Simulation summary

crystal, case, functional, remark, result
amorphous InGaZnO4, "O atom (neighbours Ga at 1.84 Å (which has 4 O), Zn at 2.04 Å (5 O), In at 2.13 Å (6 O)), defect-free, quenched sample 8, 1 eV broadening, energy scale calibrated to ZnO's measured peak", r2SCAN with half a core hole, not checked against measurements; a learned potential made the glass, O K-edge XAS peak cross-section (1st of 2 peaks) 1.10 Mb; O K-edge absorption cross section at the 2nd of 2 peaks 0.82 Mb
amorphous In-Ga-Zn oxide (In:Ga:Zn = 2:1:2), "O atom (neighbours In at 2.02 Å (which has 4 O), In at 2.08 Å (6 O), Zn at 2.14 Å (5 O)), defect-free, quenched sample 2, 1 eV broadening, energy scale calibrated to ZnO's measured peak", r2SCAN with half a core hole, not checked against measurements; a learned potential made the glass, "O K-edge XAS peak cross-section (1st of 4 peaks) 0.78 Mb; O K-edge absorption cross section at the 2nd of 4 peaks 0.72 Mb; σ_peak (O K-edge XAS, peak 3 of 4) 0.93 Mb; σ_peak (O K-edge, peak 4 of 4) 0.49 Mb"
a-Ga₂O₃, "O atom (neighbours Ga at 1.81 Å (which has 3 O), Ga at 1.89 Å (4 O), Ga at 1.97 Å (6 O); 2.83 Å from the defect) at an O vacancy (charge 0; the missing O was bonded to 3 Ga; nearest metals Ga at 1.3 Å, Ga at 1.8 Å, Ga at 1.9 Å, Ga at 3.2 Å and Ga at 3.4 Å), convolved with a 1 eV broadening function, energies calibrated on the observed peak of ZnO", r2SCAN with a full core hole, not checked against measurements; a learned potential made the glass; includes a lasting rearrangement of the glass, "O K-edge XAS peak cross-section (1st of 3 peaks) 1.16 Mb; O K-edge absorption cross section at the 2nd of 3 peaks 0.92 Mb; σ_peak (O K-edge XAS, peak 3 of 3) 0.60 Mb"
amorphous In-Ga-Zn-O (In:Ga:Zn = 10:1:1), "O atom (neighbours In at 2.06 Å (which has 5 O), In at 2.10 Å (6 O), In at 2.11 Å (5 O)), undefected host, quenched structure no. 1, broadening width 1 eV, energies corrected to reproduce the experimental peak in ZnO", r2SCAN with a full core hole, not checked against measurements; a learned potential made the glass, "O K-edge XAS peak cross-section (1st of 3 peaks) 1.02 Mb; O K-edge absorption cross section at the 2nd of 3 peaks 0.70 Mb; σ_peak (O K-edge XAS, peak 3 of 3) 0.80 Mb"
amorphous In-Ga-Zn oxide (In:Ga:Zn = 3:1:2), "O atom (neighbours In at 2.05 Å (which has 5 O), In at 2.08 Å (5 O), In at 2.20 Å (6 O); 2.98 Å from the defect) at an O vacancy (charge +2; the missing O was bonded to 1 In, 1 Ga and 2 Zn; nearest metals Zn at 2.0 Å, Zn at 2.3 Å, In at 2.6 Å, Ga at 2.6 Å and In at 3.3 Å), 1 eV broadening, energy scale calibrated to ZnO's measured peak", r2SCAN with half a core hole, not checked against measurements; a learned potential made the glass, "O K-edge XAS peak cross-section (1st of 5 peaks) 0.84 Mb; O K-edge absorption cross section at the 2nd of 5 peaks 0.88 Mb; σ_peak (O K-edge XAS, peak 3 of 5) 0.69 Mb; σ_peak (O K-edge, peak 4 of 5) 0.76 Mb; σ_peak (O K-edge, peak 5 of 5) 0.48 Mb"
amorphous In-Ga-Zn-O (In:Ga:Zn = 3:1:1), "O atom (neighbours In at 2.11 Å (which has 6 O), In at 2.13 Å (6 O), In at 2.19 Å (6 O), In at 2.37 Å (6 O)), undefected host, quenched structure no. 3, broadening width 1 eV, energies corrected to reproduce the experimental peak in ZnO", LAK with a full core hole on r2SCAN geometries, not checked against measurements; a learned potential made the glass, "O K-edge XAS peak cross-section (1st of 4 peaks) 1.14 Mb; O K-edge absorption cross section at the 2nd of 4 peaks 0.66 Mb; σ_peak (O K-edge XAS, peak 3 of 4) 0.63 Mb; σ_peak (O K-edge, peak 4 of 4) 0.39 Mb"
amorphous indium gallium oxide with an atomic In:Ga ratio of 1:1, "O atom (neighbours Ga at 1.84 Å (which has 4 O), In at 2.02 Å (4 O), In at 2.25 Å (5 O)), undefected host, quenched structure no. 4, broadening width 1 eV, energies corrected to reproduce the experimental peak in ZnO", r2SCAN with half a core hole, not checked against measurements; a learned potential made the glass, "O K-edge XAS peak cross-section (1st of 4 peaks) 0.88 Mb; O K-edge absorption cross section at the 2nd of 4 peaks 0.86 Mb; σ_peak (O K-edge XAS, peak 3 of 4) 0.68 Mb; σ_peak (O K-edge, peak 4 of 4) 0.54 Mb"
amorphous In-Ga-Zn-O (In:Ga:Zn = 5:1:3), "O atom (neighbours Ga at 1.90 Å (which has 5 O), In at 2.09 Å (6 O), In at 2.14 Å (6 O)), undefected host, quenched structure no. 3, broadening width 1 eV, energies corrected to reproduce the experimental peak in ZnO", LAK with a full core hole on r2SCAN geometries, not checked against measurements; a learned potential made the glass, O K-edge XAS peak cross-section (1st of 2 peaks) 1.10 Mb; O K-edge absorption cross section at the 2nd of 2 peaks 0.55 Mb
amorphous In-Ga-Zn-O (In:Ga:Zn = 1:3:2), "O atom (neighbours Ga at 1.82 Å (which has 4 O), Zn at 1.98 Å (5 O), In at 2.05 Å (5 O)), undefected host, quenched structure no. 3, broadening width 1 eV, energies corrected to reproduce the experimental peak in ZnO", r2SCAN with half a core hole, not checked against measurements; a learned potential made the glass, "O K-edge XAS peak cross-section (1st of 4 peaks) 1.27 Mb; O K-edge absorption cross section at the 2nd of 4 peaks 1.18 Mb; σ_peak (O K-edge XAS, peak 3 of 4) 0.57 Mb; σ_peak (O K-edge, peak 4 of 4) 0.50 Mb"
amorphous In-Ga-Zn-O (In:Ga:Zn = 1:1:2), "O atom (neighbours Zn at 1.91 Å (which has 4 O), Zn at 1.98 Å (4 O), In at 2.04 Å (4 O), In at 2.32 Å (6 O)), undefected host, quenched structure no. 4, broadening width 1 eV, energies corrected to reproduce the experimental peak in ZnO", LAK with a full core hole on r2SCAN geometries, not checked against measurements; a learned potential made the glass, "O K-edge XAS peak cross-section (1st of 3 peaks) 0.89 Mb; O K-edge absorption cross section at the 2nd of 3 peaks 0.94 Mb; σ_peak (O K-edge XAS, peak 3 of 3) 0.49 Mb"
amorphous In-Ga-Zn-O (In:Ga:Zn = 2:1:1), "O atom (neighbours Zn at 2.00 Å (which has 5 O), Zn at 2.03 Å (4 O), In at 2.11 Å (5 O), In at 2.19 Å (5 O)), undefected host, quenched structure no. 4, broadening width 1 eV, energies corrected to reproduce the experimental peak in ZnO", r2SCAN with a full core hole, not checked against measurements; a learned potential made the glass, "O K-edge XAS peak cross-section (1st of 4 peaks) 0.82 Mb; O K-edge absorption cross section at the 2nd of 4 peaks 0.76 Mb; σ_peak (O K-edge XAS, peak 3 of 4) 0.74 Mb; σ_peak (O K-edge, peak 4 of 4) 0.45 Mb"
amorphous In-Ga-Zn-O (In:Ga:Zn = 4:1:1), "O atom (of a hydroxyl; neighbours Zn at 2.08 Å (which has 4 O), In at 2.17 Å (5 O), In at 2.31 Å (5 O); H at 1.009 Å; 1.01 Å from the defect) at interstitial H (charge +1; as a hydroxyl; nearest metals Zn at 2.4 Å, In at 2.5 Å, In at 2.6 Å, In at 2.7 Å and In at 2.7 Å), convolved with a 1 eV broadening function, energies calibrated on the observed peak of ZnO", LAK with a full core hole on r2SCAN geometries, not checked against measurements; a learned potential made the glass, "O K-edge XAS peak cross-section (1st of 3 peaks) 0.59 Mb; O K-edge absorption cross section at the 2nd of 3 peaks 1.48 Mb; σ_peak (O K-edge XAS, peak 3 of 3) 0.39 Mb"